First-principles data

| Compound | Case | Method | Remark | Quadrupole coupling C_Q of ¹⁷O [MHz] | Field-gradient asymmetry η |
|---|---|---|---|---|---|
| a-InGaZnO4 obtained at a quenching rate of 270 K ps⁻¹ | O atom (bonded to 2 In and 1 Ga; to 2 In, 1 Ga and 1 Zn without the defect; 2.37 Å from the defect) at interstitial H (charge -1; as H on metal; nearest metals Zn at 1.6 Å, In at 1.8 Å, Ga at 2.5 Å, Zn at 3.0 Å and In at 3.2 Å) | r2SCAN meta-GGA | such values missed their lab check; a learned potential made the glass; usually not the lowest form at this charge | 5.72 | 0.66 |